{"formula": "Ag3BrCl3Na", "sg": "P4/mmm, tetragonal", "xc": "r²SCAN", "directionally averaged hole effective mass (harmonic mean) [m_0]": 0.599, "max. Γ phonon freq. (computed cell) [cm^-1]": 204.5, "mixing enthalpy with respect to Pm-3m Na4Cl3Br and Pm-3m Ag4Cl3Br [meV/atom]": 2.743}